When the etch step (*Si)2(*SiF)SiF + HF(g) → (*Si)(*SiF)SiF2 + *SiH (HF breaking the Si-Si back bond; biaxially strained by -2%) on F-terminated Si(100)-(2×1) (one F per dimer atom) (simulation box with 1.14 nm² in-plane area) is calculated with r2SCAN+rVV10, the Si-F distance at the transition state (a bond that the reaction forms) is 1.88 Å, the Si-H distance at the transition state (a bond that the reaction forms) is 1.94 Å, the fluorine–hydrogen separation in the transition state for the bond that breaks is 1.06 Å, the TS bond distance of the Si–Si bond cleaved in the reaction is 2.73 Å and the lower limit for the imaginary reaction-coordinate frequency of the activated complex is 521 cm⁻¹.